LuReC2 (space group P63/mmc) was studied in r²SCAN, where its density equals 13.93 g/cm³, its energy above competing phases equals 96 meV/atom, its cohesive energy equals 7.09 eV/atom and its states at Fermi level equals 0.07 per eV per atom.

Within r²SCAN, CaZn2Al2 (space group I4/mmm) is found to have a density of 3.93 g/cm³, a cohesive energy of 2.78 eV/atom and a states at Fermi level of 0.34 per eV per atom.

Ta2VC2 (space group R-3m) was studied in r²SCAN, where its density equals 12.22 g/cm³, its energy above competing phases equals 66 meV/atom, its cohesive energy equals 7.79 eV/atom and its states at Fermi level equals 0.32 per eV per atom.

Within r²SCAN, Ti2VAlC2 (space group P63/mmc) is found to have a density of 4.53 g/cm³, an energy above competing phases of 31 meV/atom, a cohesive energy of 6.25 eV/atom and a states at Fermi level of 0.36 per eV per atom.

Within r²SCAN, NaF3 (space group Pnnm) is found to have a density of 2.62 g/cm³, an energy above competing phases of 9 meV/atom and a cohesive energy of 2.42 eV/atom.

LaSbS (space group I4/mmm) was studied in PBEsol, where its density equals 6.35 g/cm³ and its states at Fermi level equals 0.11 per eV per atom.

sodium yttrium sulfide (space group R-3m) was studied in r2SCAN+rVV10, where its density equals 3.27 g/cm³, its energy above competing phases equals -150 meV/atom and its cohesive energy equals 5.06 eV/atom.

Within r²SCAN, LuAu2Si2 (space group I4/mmm) is found to have a density of 11.54 g/cm³, an energy above competing phases of 71 meV/atom, a cohesive energy of 4.56 eV/atom and a states at Fermi level of 0.21 per eV per atom.